Computed values

NaSc4F12 [I4/mmm] by r2SCAN -> saturation magnetisation μ_0M_s 0.046 T, P(E_F) 99 %